According to r2SCAN-D4//ωB97X-D3(BJ), the gas-phase dissociative electron attachment e⁻ + AlMe(dmae) → AlMe + dmae⁻ (dmae: 2-dimethylaminoethoxo) (remark: not checked against measurements) has a thermodynamic energy threshold E_thr at 0 K of 2.51 eV. At the HSE06 on r2SCAN geometries level, an O atom (bonded to 4 In at 2.12 to 2.48 Å) in amorphous In2O3 (defect-free, quenched sample 1) (remark: such values missed their lab check; a learned potential made the glass) shows a C_Q(¹⁷O) of 2.87 MHz. According to PW6B95-D3(BJ)//ωB97X-D3(BJ), the gas-phase abstraction Ir(MeCp)(chd) + CH3 → Ir(cyclo[C(CH2)CHCHCHCH])(chd) + CH4 (chd: 1,3-cyclohexadiene) (remark: the same calculation in ωB97M-V missed its lab check on transition metals' reaction enthalpies) has a ΔH of reaction at 298 K of -60.9 kJ mol⁻¹. At the RPA@PBEsol//r2SCAN+rVV10 level, InMe3 adsorbed on α-quartz SiO2(0001) with 9.7 geminal silanols per nm² (undissociated, 0.70 molecules/nm²) (remark: not checked against measurements) shows an adsorption energy (negative if bound) of -0.50 eV. At the r2SCAN+rVV10 on rescaled rev-vdW-DF2 geometries level, a single Ag_Al defect 2.8 Å beneath the Al-terminated RuAl(100) surface (remark: the same calculation in rev-vdW-DF2 missed its lab check on pure metals) shows an E_sub (Ag replacing Al, solid Ag and Al as references) of 3.40 eV and a solute segregation energy (zero at the corresponding site 5.8 Å deep, negative where this site is more stable) of -0.31 eV. At the ωB97M-V//ωB97X-D3(BJ) level, gaseous InMe2(SMe) (name: (methanethiolato)dimethylindium) shows a proportion of In 5p character in the extra electron's orbital in the optimised anion structure of 42 %, a proportion of In 5s character in the extra electron's orbital in the optimised anion structure of 22 %, a proportion of C 2p character in the extra electron's orbital in the optimised anion structure of 10 %, a proportion of S 3p character in the extra electron's orbital in the optimised anion structure of 8 %, a proportion of H 1s character in the extra electron's orbital in the optimised anion structure of 4 % and a share of the attached electron's orbital in the relaxed anion not accounted for by the isolated atoms' occupied shells of 9 %. At the HSE level, a single H trapped at an O vacancy in amorphous In–Ga–O with an In:Ga cation ratio of 1:2 (average for 4 sites, each surrounded by 2 In and 1 Ga, Fermi energy at the conduction band edge, chemical potentials set by ½O2 and ½H2) (remark: a learned potential made the glass; not checked against measurements; some of its traps are shallow in r2SCAN, and may ionise in a larger cell) shows a defect formation energy, q = -1 of 4.06 eV. According to r²SCAN, P substituting for Cu at the coincidence interface of Al-terminated θ-CuAl2(001) with TiN(001) (area per solute 0.72 nm², supercell with 1:4 surface cells, rotation angle 0°, in-plane strains in TiN of 0.3% and 0.3%) (remark: this method missed its lab check; an idealized interface, with no sites tried inside the TiN) has a Rice-Wang change in work of separation per solute atom, solute on the CuAl2 fracture surface (negative if embrittling) of -1.04 eV and a change in work of separation per unit area, solute on the CuAl2 fracture surface of -0.23 J/m2. At the RPBE on rescaled r2SCAN geometries level, a free-standing (110) nanofilm (thickness 2.9 nm) of cubic molybdenum in Im-3m, No. 229 ([001] transport, 13 ML slab, 300 K) (remark: not checked against measurements) shows a ballistic conductance per unit width for a Fermi level shift of -0.2 eV of 44.6 G₀/nm, a ballistic conductance per unit width for a Fermi level shift of -0.1 eV of 47.2 G₀/nm, a ballistic conductance per unit width for a Fermi level shift of +0.1 eV of 50.1 G₀/nm and a ballistic conductance per unit width for a Fermi level shift of +0.2 eV of 52.8 G₀/nm. At the r2SCAN+rVV10 level, a free-standing (001)-cut membrane of rutile-structured GeO2 (P42/mnm) comprising 7 cationic layers (no adsorbates) (remark: not checked against measurements; the k-mesh can miss a band edge) shows a mean electron affinity χ of the two faces, referenced to the bulk conduction band minimum of 4.78 eV. At the LDA level, gadolinium-doped zinc blende Al0.75Sc0.25N, 12.5 at.% on the cation sublattice (stress-free, Al30Sc12Gd6N48 SQS supercell, one configuration) (remark: not checked against measurements) shows a ΔE vs. wurtzite (B4) of 111.3 meV per formula unit. At the r2SCAN+rVV10//rev-vdW-DF2 level, the reaction CuCl* → Cu* + Cl* on Al-terminated θ-CuAl2(001) precovered with 6.8 CH3 per nm² (slab area 1.46 × 10⁻¹⁴ cm² per cell) (remark: this method puts whole depositions too far uphill; the surface itself rearranges; the layer rearranges into a higher form than its reference, and a lower one may exist; an adsorbed state may be short-lived; an adsorbed atom has sunk below the surface) shows a reaction energy relative to isolated adsorbed species, without coadsorbate interactions of -0.60 eV. According to HSE06 ΔSCF on r2SCAN+rVV10 geometries, an F atom (in F4S, which has no bond to the surface; bonded to S; F-S 1.68 Å; one of 2 alike) of reacted SF6 (split into F4S (with no bond to the surface) and 2 × F (on Si)) on H-terminated Si(100)-(2×1) (one H per dimer atom) (areal coverage of 0.85 per square nanometer) (remark: its lab check passed, but had no case like this; other products may be lower; less sure, as electrons probably drifted into a level that the hole pulls down) has a F 1s core-electron binding energy (CEBE) from the adsorbate-free substrate's vacuum level on a scale anchored to one measured line of 690.46 eV. At the r2SCAN+rVV10 level, Ti(OiPr)4 adsorbed on β-Si3N4(0001) with 6.0 F and 6.0 NH per nm² (coverage 0.67 per nm², intact) shows a shortest N-H···O hydrogen bond length, from surface H to acceptor O of 2.18 Å, a largest change in Ti-O bond length on adsorption of 0.019 Å and a largest change in C-O bond length on adsorption of 0.013 Å. According to PBE0-D3(BJ)/SMD//B3LYP-D4, the aqueous cleavage of the Si-O bond of Si(OSi(OH)3)(OH)2-OSi(OH)3 (a cluster model of SiO2) by HF2⁻ (3 additional explicit H₂O, etchant at 1 mol L⁻¹, associative reaction path) (remark: this method missed its lab check) has a reactant-complex free energy at 25 °C, referenced to the free reactants of -18.5 kJ mol⁻¹, a Gibbs free energy of the first transition state (Si-F bond formation and H transfer) relative to the separated reactants at 25 °C of 29.6 kJ mol⁻¹, a Gibbs free energy at 25 °C of adduct intermediate Int1 referenced to the infinitely separated reactants of 18.0 kJ mol⁻¹, a Gibbs free energy of the second intermediate (adduct) relative to the separated reactants at 25 °C of 24.9 kJ mol⁻¹, a G(TS3, Si-O breaking) − ΣG(isolated reactants) at 25 °C of 30.6 kJ mol⁻¹ and a Gibbs energy ΔG of the post-reactive complex relative to the reactants at infinite separation (25 °C) of -15.6 kJ mol⁻¹. According to r²SCAN, interstitial Cd in amorphous SiO2 (q = 0, cell-to-cell mean) (remark: a learned potential made the glass) has a Cd Bader charge, transition-state configuration of migration of 0.16 e, a net spin moment at the transition state of migration of 0 μB, a nearest-neighbour distance of Cd at the migration saddle point of 2.65 Å and a distortion energy of the amorphous matrix at the saddle point for migration of 0.52 eV. According to r²SCAN, a single lutetium adatom on the lutetium-terminated (010) face of CrB-structured LuSi (bulk-terminated, minimum-surface-energy termination) (remark: not checked against measurements; uses lower magnetic states in which it wasn't relaxed; this ideal face wouldn't be stable in equilibrium) has a jump attempt frequency along [001] in Vineyard's harmonic transition state theory of 2.8 THz and an imaginary frequency of the transition state for diffusion along [001] (absolute value) of 0.7 THz. At the B3LYP-D4/C-PCM level, the first intermediate in the aqueous cleavage of the Si-O bond of SiF3-OH by acid hydrolysis with H3O⁺ (3 further explicit waters, etchant at 1 mol/L, associative path; at this point: adduct) shows a d(Si–O) for the bond to the leaving group of 1.661 Å. According to r2SCAN+rVV10, an isolated slab with 16 metal-atom layers built from bulk P21/c Hf0.5Zr0.5O2 in the (-101) orientation (Hf planes alternating with Zr planes, no capping or adsorbates) (remark: not checked against measurements) has a layer-averaged bond length for cation layer 7 (layer 1 outermost, both faces averaged) of 2.135 Å and a layer-averaged bond length for cation layer 8 (layer 1 outermost, both faces averaged) of 2.135 Å. At the ωB97M-V//ωB97X-D3(BJ) level, F⁻ formation from gas-phase SiFClBr⁻ by neutral loss of SiClBr (remark: not checked against measurements) shows a ΔE_diss(0 K) of 4.16 eV. According to r2SCAN+rVV10, the band of the rock of NH2 bonded to Al and N (mixed with the twist of NH2 bonded to Al and N; one mode per cell) at the reacting site after the step N2H4(g) → N2H3* + H* (at two bonded surface atoms (bare Al and bare N)) on clean AlN(10-10) (1.2 nm² cell) (remark: not checked against measurements; the product may have lower forms) has a per-cell infrared absorption intensity for light polarized normal to the surface of 0.1 km/mol. According to LAK + Landauer transport, P at the symmetric Σ11 (113)[1-10] tilt GB in face-centered cubic Rh (interstitial dopant, areal concentration 2.78×10¹⁸ m⁻²) (remark: the same calculation in r2SCAN missed its lab check on pure metals' clean boundaries; may not be converged) has an increase in resistance-area product over the clean boundary of 0.099 fΩ m², an area-normalized resistance of 0.285 fΩ m², a mean probability of electron backscattering at the interface of 40.4 % and a ballistic Landauer conductance per unit area of 1.420 ×10¹⁵ S/m². At the HSE06 on r2SCAN geometries level, a Zn atom (bonded to 4 O; 2.81 Å from the defect) at interstitial H (charge -1; as H on metal; nearest metals Ga at 1.6 Å, Zn at 2.4 Å, Zn at 2.4 Å, Zn at 2.8 Å and In at 3.0 Å) in underdense amorphous InGaZnO4 of density 5.24 g/cm³ (remark: such values missed their lab check; a learned potential made the glass; usually not the lowest form at this charge) shows a ⁶⁷Zn NQCC (C_Q) of 23.4 MHz. According to HSE, a nitrogen-on-oxygen substitution complexed with a carbon-on-oxygen substitution in monoclinic hafnium oxide in P21/c, No. 14 (charge 0, spin 1/2, on the O site with 4 Hf at a mean 2.20 Å and the O site with 3 Hf at a mean 2.08 Å, about C1 symmetry, nucleus: N with 1 C at 1.46 Å and 4 Hf at 2.09 to 2.55 Å, part of the defect, 1.46 Å from the atom with the most spin) (remark: this charge is never the stable one) has a local p-channel spin population (PAW-sphere projection) of 0.086 electrons. According to r2SCAN+rVV10 + harmonic transition-state theory on rescaled r2SCAN geometries and vibrations, P(i) migration in cubic copper in Fm-3m, No. 225 (remark: not checked against measurements; most of the impurity would be trapped at vacancies, so a measured diffusivity would be lower) has a base-10 logarithm of the diffusivity D (m²/s) at 100 °C of -15.6, a base-10 logarithm of the diffusivity D (m²/s) at 400 °C of -11.8, a base-10 logarithm of the diffusivity D (m²/s) at 800 °C of -10.0, an Arrhenius activation energy Ea of diffusion at 400 °C of 0.63 eV and a log₁₀ of the diffusivity prefactor in m²/s at 400 °C of -7.0. At the r2SCAN+rVV10 level, one Hf atom on free-standing monolayer GaS with one S vacancy in the upper face (at its deepest site) shows a Δz from the sheet mid-plane (positive upward) of -1.46 Å, a net Bader charge of Hf of 1.85 e, a μ_Hf (Hirshfeld) of 0.00 μB, a spin moment of the whole cell (N↑ − N↓) of 0 μB, a minimum Hf–S distance of 2.40 Å and a minimum Hf–Ga distance of 2.58 Å. At the r2SCAN on r2SCAN+rVV10 geometries level, one HF molecule in hydrogenated amorphous silicon nitride (SiN:H) with 20% H (modelled as Si44N62H26) (at one cell's lowest site, centred 2.15 Å from the nearest atom of the undisturbed glass, closest contact H to N 1.58 Å) (remark: not checked against measurements; the glass is a bond-switching model; for the intact gas, which may also react with the glass) shows an incorporation energy relative to the isolated gas species (negative if bound) of -0.78 eV. At the rev-vdW-DF2 level, SiHCH3 adsorbed on the Si-terminated NiSi2(111) surface (remark: this method missed its lab check) shows a formation energy w.r.t. CH4(g) + SiH4(g) + H2(g) of -0.14 eV. At the rev-vdW-DF2 level, cyclo[CH2CH2CH2CH2CH2CH2]* → cyclo[CH2CH2CH2CH2CH2CH]* + H* on C54-type TiSi2(111) with Si termination shows a breaking C-H bond distance at the TS of 1.82 Å, an abs(ν_imag) at the TS, rigid slab of 234 cm^-1, a net Bader charge of the adsorbate at the transition state of -0.59 e and a ZPVE correction to the forward barrier height of -0.15 eV. At the HSE level, In on Mo's site in 2H-MoSe2 in P63/mmc (remark: not checked against measurements) shows a most positive thermodynamically stable charge state of 0.00 e. According to PBE0-D3(BJ)/SMD//B3LYP-D4 with no outer waters, the aqueous conversion of [Fe(C4H4O6)(H2O)4]⁺ (octahedral, sextet, ligand bound by 1 alcohol O and 1 carboxyl O, protonated at alcohol O and carboxyl O) to [Fe(C4H4O6)(H2O)3]⁺ (octahedral, sextet, ligand bound by 1 alcohol OH and 2 carboxyl O, protonated at alcohol O and coordinated alcohol O) (balanced by liquid water; ligand, in any protonation state: L-tartrate) (remark: not checked against measurements) has a change in standard Gibbs free energy at 25 °C of 10.0 kJ mol⁻¹. According to ωB97X-D3(BJ), gaseous GeMe(SiH3)⁺ (doublet, cation of: methyl(silyl)germanium) has a stockholder (Hirshfeld) charge on Ge of 0.59 e, a methyl ligand charge (Hirshfeld) of 0.10 e, a Hirshfeld charge of the silyl group of 0.30 e, a Hirshfeld spin density on Ge of 0.69, a Hirshfeld spin on the Me ligand of 0.11 and a SiH3 group spin population (Hirshfeld) of 0.21.